DFT results

Task: estimate the GFN1-xTB (tight binding) result for InGaPAs in R3m (+1.5% biaxial (0001) strain at constant perpendicular cell length).
Answer: E_strain 4.737 meV/atom and ⟨σ_∥⟩ (tension positive) 1.996 GPa